At the DFT (r2SCAN) level, VSi2 on Si(001) shows an interface energy per unit area of 1.69 J m-2. According to DFT (r2SCAN), Er3Si5 on Si(001), with segregated B has an interface energy per unit area of 0.87 J m-2. According to DFT (r2SCAN), Ba/ZnTe (001) has an interface energy per unit area of -4.39 J m-2. At the DFT (r2SCAN) level, WP2/Si (111) shows an interface energy per unit area of 1.38 J m-2. According to DFT (r2SCAN), WSi2/Si (100), with Be segregated at the interface has an interface energy per unit area of 1.70 J m-2. According to DFT (r2SCAN), RuGa/4H-SiC (000-1) has an interface energy per unit area of 1.57 J m-2. According to DFT (r2SCAN), NbIr/H-terminated diamond (111) has an interface energy per unit area of 1.37 J m-2. At the DFT (r2SCAN) level, NiAl/GaSb (100) shows an interface energy per unit area of 1.39 J m-2. According to DFT (r2SCAN), HfSi2/Si (100), with Ag segregated at the interface has an interface energy per unit area of 1.22 J m-2. At the DFT (r2SCAN) level, RhSn2/AlGaN2 (000-1) shows an interface energy per unit area of 2.08 J m-2. At the DFT (r2SCAN) level, TaAl3/diamond (110) shows an interface energy per unit area of 3.60 J m-2. At the DFT (r2SCAN) level, NbAu2/In2AsP (001) shows an interface energy per unit area of 0.90 J m-2. At the DFT (r2SCAN) level, YTe on β-Ga2O3(001) shows an interface energy per unit area of -3.94 J m-2. According to DFT (r2SCAN), ScNi5/Si (100) has an interface energy per unit area of -1.11 J m-2. At the DFT (r2SCAN) level, Pt on CdZnTe2(001) shows an interface energy per unit area of 0.32 J m-2. At the DFT (r2SCAN) level, YSn3 on CdTe(110) shows an interface energy per unit area of -0.46 J m-2.